{"formula": "a-HfO2 with a surface OH coverage of 6.7 per nm²", "case": "reaction O-H* + Hf(MeCp)2Me2 → O-Hf(MeCp)2Me* + CH4 (Hf(MeCp)2Me2 = dimethylbis(methylcyclopentadienyl)hafnium) at a full inhibitor layer of bis(dimethylamino)dimethylsilane (bound by SiMe2(NMe2)2 + H* → SiC4H12N* + C2H7N; 1.7 per nm²), simulation cell cross-section 1.19 nm²", "xc": "HSE06-D3(BJ)//r²SCAN+rVV10", "remark": "not checked against measurements; one patch of a glass that a learned potential made", "ETS relative to the separated reactants [eV]": 0.96, "ΔETS, inhibited minus uninhibited surface, each at its best site [eV]": 1.58, "reaction energy before product desorption, relative to the separated reactants [eV]": -1.66, "reaction energy including product desorption, relative to the separated reactants [eV]": -1.36}
{"formula": "a-Si3N4 slab terminated by NH2 (4.3 nm⁻²) and NH (4.3 nm⁻²)", "case": "reaction [CHO2]* + Ru(tmm)(CO)3 → [CHO2]Ru(tmm)(CO)2* + CO (Ru(tmm)(CO)3 = tricarbonyl(trimethylenemethane)ruthenium) at a full inhibitor layer of HCOOH (bound by HCOOH + NH2* → CHO2* + NH3; 4.3 per nm²), simulation cell cross-section 1.16 nm²", "xc": "ωB97M-V//r²SCAN+rVV10", "remark": "not checked against measurements; an unconfirmed saddle; its edge-sharing tetrahedra may be unusually reactive; one patch of a glass that a learned potential made; the slab has a lower form", "ETS relative to the separated reactants [eV]": 1.08, "reaction barrier from the adsorbed state [eV]": 1.75}
{"formula": "a-SiO2 with a surface OH coverage of 4.1 per nm²", "case": "reaction O-H* + InCp → O-In* + CpH (InCp = (cyclopentadienyl)indium), simulation cell cross-section 1.45 nm²", "xc": "ωB97M-V//r²SCAN+rVV10", "remark": "r2SCAN+rVV10 missed its lab check on barriers; one patch of a glass that a learned potential made; the slab has a lower form", "ETS relative to the separated reactants [eV]": 0.15}
{"formula": "bare Ru(0001) surface", "case": "reaction Hf(NMe2)4 → C8H23HfN4* + H* (by C-H scission; Hf(NMe2)4 = tetrakis(dimethylamido)hafnium) at a full inhibitor layer of butanal (bound by butanal → C4H7O* + ½ H2; 3.8 per nm²), less one molecule per cell,, simulation cell cross-section 1.57 nm²", "xc": "rev-vdW-DF2//r²SCAN+rVV10", "remark": "not checked against measurements", "ETS relative to the separated reactants [eV]": -0.14, "reaction barrier from the adsorbed state [eV]": 0.41, "ΔETS, inhibited minus uninhibited surface, each at its best site [eV]": 2.69, "reaction energy before product desorption, relative to the separated reactants [eV]": -0.68}
{"formula": "bare Cu(111) surface", "case": "reaction [C8H17S]* + HfCp(NMe2)3 → NMe2* + [C8H17S]Hf(C5H5)(NMe2)2 (HfCp(NMe2)3 = (cyclopentadienyl)tris(dimethylamido)hafnium) at a full inhibitor layer of 1-octanethiol (bound by OctSH → C8H17S* + ½ H2; 6.1 per nm²), simulation cell cross-section 1.48 nm²", "xc": "rev-vdW-DF2//r²SCAN+rVV10", "remark": "not checked against measurements; a surface atom is drawn up, over an unknown barrier; an inhibitor lifts off the surface, over an unknown barrier; from a constrained structure, not a true saddle", "ETS relative to the separated reactants [eV]": 4.16, "reaction barrier from the adsorbed state [eV]": 4.63}
{"formula": "bare Mo(110)", "case": "reaction C4H10O3P* + H2O → BuPO3H2 + OH* at a full inhibitor layer of butylphosphonic acid (bound by BuPO3H2 → PC4H10O3* + ½ H2; 5.9 per nm²), 1.54 nm² cell", "xc": "RPBE//r²SCAN+rVV10", "remark": "r2SCAN+rVV10 missed its lab check on layers' densities and losses; a higher saddle may lie on the way", "ETS relative to the separated reactants [eV]": 1.40}
{"formula": "bare W(110) surface", "case": "reaction Hf(NMe2)4 → C8H23HfN4* + H* (by C-H scission; Hf(NMe2)4 = tetrakis(dimethylamido)hafnium) at a full inhibitor layer of p-toluidine (bound by toluidine → C7H8N* + ½ H2; 2.0 per nm²), less one molecule per cell,, simulation cell cross-section 1.48 nm²", "xc": "optB88-vdW//r²SCAN+rVV10", "remark": "not checked against measurements", "ETS relative to the separated reactants [eV]": -0.44, "reaction barrier from the adsorbed state [eV]": 0.42, "ΔETS, inhibited minus uninhibited surface, each at its best site [eV]": 2.48, "reaction energy before product desorption, relative to the separated reactants [eV]": -1.79}
{"formula": "a-Al2O3 with a surface OH coverage of 7.2 per nm²", "case": "reaction O-H* + Ru(tmm)(CO)3 → O-Ru(CO)3(tmm·H)* (Ru(tmm)(CO)3 = tricarbonyl(trimethylenemethane)ruthenium) at a full inhibitor layer of acetic acid (bound by AcOH + OH* → C2H3O2* + H2O; 5.4 per nm²), simulation cell cross-section 1.11 nm²", "xc": "rev-vdW-DF2//r²SCAN+rVV10", "remark": "not checked against measurements; a surface atom is drawn up, over an unknown barrier; from a constrained structure, not a true saddle; one patch of a glass that a learned potential made; the reference layer relaxed to a lower form; the slab has a lower form", "ETS relative to the separated reactants [eV]": 3.57, "reaction barrier from the adsorbed state [eV]": 4.00, "ΔETS, inhibited minus uninhibited surface, each at its best site [eV]": 2.88}
{"formula": "TiN (100), bare", "case": "reaction Ru(tmm)(CO)3 → Ru(tmm)(CO)2* + CO* (Ru(tmm)(CO)3 = tricarbonyl(trimethylenemethane)ruthenium) at a full inhibitor layer of butyltrihydroxysilane (bound by Si(nBu)(OH)3 → SiC4H11O3* + ½ H2; 5.6 per nm²), less one molecule per cell,, simulation cell cross-section 1.78 nm²", "xc": "optB88-vdW//r²SCAN+rVV10", "remark": "not checked against measurements; from a constrained structure, not a true saddle", "ETS relative to the separated reactants [eV]": 6.39, "reaction barrier from the adsorbed state [eV]": 7.24, "ΔETS, inhibited minus uninhibited surface, each at its best site [eV]": 6.96}
{"formula": "porous methylated silica glass (SiCOH) containing two CH3 groups per three Si (modeled by Si27C18O45H54)", "case": "reaction Si-O + HBr → Si-Br + H-O of one molecule with one Si-O bond, attack at the Si of one SiO3C1 unit, 1.64 Å bond picked for low saddle-point energy, leaving O shared by 2 Si with a bridging angle of 128°", "xc": "r²SCAN+rVV10", "remark": "barely checked against measurements; the glass is a bond-switching model; probably about 0.2 eV too low, to judge by coupled cluster on molecules", "energy of the transition state with respect to the separated reactants (free molecule and glass) [eV]": 0.74, "activation energy Ea from the lowest-energy pre-reaction state at the bond [eV]": 1.08}
{"formula": "amorphous hydrogenated silicon carbide (a-SiC:H) containing 42 at.% hydrogen (Si40C44H60 model)", "case": "reaction Si-H + NH3 → Si-NH2 + H2 of one molecule with one Si-H bond, at one 1.48 Å bond picked as typical, with the attacked Si bonded to 1 H, 1 C and 2 Si, and the leaving H to 1 Si", "xc": "r²SCAN+rVV10", "remark": "barely checked against measurements; the glass is a bond-switching model; probably about 0.2 eV too low, to judge by coupled cluster on molecules; a higher saddle may lie on the way", "energy of the transition state with respect to the separated reactants (free molecule and glass) [eV]": 2.23, "activation energy Ea from the lowest-energy pre-reaction state at the bond [eV]": 2.45}
{"formula": "silicon-rich hydrogenated amorphous silicon nitride (SiN:H) with 13% H (modelled as Si52N56H16)", "case": "reaction Si-N + H2O → Si-OH + H-N of one molecule with one Si-N bond, mean over 3 typical bonds", "xc": "r²SCAN+rVV10", "remark": "barely checked against measurements; the glass is a bond-switching model; probably about 0.2 eV too low, to judge by coupled cluster on molecules; many such bonds gave no path; at some sites the attacked bond doesn't fully break", "energy of the transition state with respect to the separated reactants (free molecule and glass) [eV]": 1.31}
{"formula": "a-Ta2O5 with a surface OH coverage of 4.7 per nm²", "case": "reaction [C4H9S]* + Ru(tmm)(CO)3 → [C4H9S]Ru(tmm)(CO)2* + CO (Ru(tmm)(CO)3 = tricarbonyl(trimethylenemethane)ruthenium) at a full inhibitor layer of butanethiol (bound by BuSH + OH* → C4H9S* + H2O; 3.1 per nm²), simulation cell cross-section 1.27 nm²", "xc": "HSE06-D3(BJ)//r²SCAN+rVV10", "remark": "not checked against measurements; an unconfirmed saddle; one patch of a glass that a learned potential made; the slab has a lower form", "ETS relative to the separated reactants [eV]": 1.26, "reaction barrier from the adsorbed state [eV]": 1.94}